DFT results

| formula | system | theory | remark | result |
|---|---|---|---|---|
| anti-aligned SnS2 bilayer in the AbC AcB registry | at 4 GPa vertical pressure, sites listed from the bottom up, capitals for anions | optB86b-vdW | not checked against measurements | calculated energy gap 1.21 eV |
| the 180° domain wall on (21-30) in wurtzite CuI | an IDB* with a kink every 2½ cells, whose step moves those kinks, at +3% biaxial strain across the polar axis | r2SCAN+rVV10 | not checked against measurements; small changes of the gap are unreliable | calculated energy gap (of a single domain, on the supercell's k-mesh) 1.65 eV; calculated energy gap (with the walls, on the supercell's k-mesh) 1.64 eV; VBM shift relative to a single domain -0.04 eV; CBM shift with respect to the single domain -0.05 eV |